{"compound": "RhNi₂Cu₂Al₅", "space_group": "#99", "system": "+0.5% equibiaxial strain in (001)", "method": "r2SCAN meta-GGA", "lattice constant a [Å]": 2.955, "lattice constant c [Å]": 14.37, "density [g/cm³]": 6.381, "mean distance to the nearest neighbour [Å]": 2.518, "shortest distance from Ni to its first shell of neighbours [Å]": 2.473, "longest distance from Ni to its first shell of neighbours [Å]": 2.955}
{"compound": "Au", "system": "-0.75% equibiaxial strain in (111)", "method": "MVS", "density of states within about 0.2 eV of the Fermi level [states/eV per atom]": 0.257, "mean Fermi velocity [10⁵ m/s]": 14.84}
{"compound": "SbB₇P₆As₂", "space_group": "#156", "method": "SCAN", "density of states within about 0.4 eV of the Fermi level [states/eV per atom]": 0.058}
{"compound": "SrAuP", "space_group": "#119", "method": "AM05", "calculated band gap [eV]": 0.0}
{"compound": "NaSrTiNbO6", "space_group": "F-43m", "method": "BEEF-vdW", "lowest optical phonon at the zone centre (negative if imaginary) [cm⁻¹]": -184.8}
{"compound": "VNO₂F₆", "space_group": "#65", "system": "1 GPa", "method": "HSE06+D3", "volume [Å³ per atom]": 12}
{"compound": "ilmenite MgTiO₃", "system": "ordered R-3 structure with 25% unlike-atom pairs", "experiment": "MgTiO3 (R-3): band gap 3.7 eV (298 K)", "method": "DFT-LDA", "calculated band gap [eV]": 3.6}
{"compound": "Zr₂Nb₃Te₄", "space_group": "#8", "method": "DFT (PBEsol)", "formation energy [eV per atom]": -0.7}
{"compound": "CuSc₂AlO₅", "space_group": "#156", "method": "r²SCAN+rVV10", "calculated band gap [eV]": 0.3}
{"compound": "Zr2IrNiGe4", "space_group": "Pm", "system": "+1.5% uniaxial strain along [001]", "method": "r2SCAN meta-GGA", "longest distance from Ni to its first shell of neighbours [Å]": 2.463, "mean transverse strain [%]": -0.606}
{"compound": "GaAlSTeSe", "space_group": "#1", "system": "-1% equibiaxial strain in (100)", "method": "DFT (PBEsol)", "hole mass (harmonic mean over directions) [m_e]": 0.487, "median energy of the optical transitions [eV]": 4.771, "energy relative to the unstrained cell [meV/atom]": 1.437, "mean in-plane stress, positive in tension [GPa]": -0.770}
{"compound": "YCo₂B₂", "space_group": "#70", "method": "DFT (PBEsol)", "formation energy [eV per atom]": -0.6}